DFT results

DFT-PBEsol predicts that scheelite-type yttrium orthovanadate (-3% uniaxial strain along [001]) (remark: doubtful) has an electron effective mass m* of 3.06 mₑ.

DFT (LDA) predicts that MeCN (C2H3N) (Cmc21, #36) (at 3 GPa) has an electron effective mass m* of 1.03 mₑ.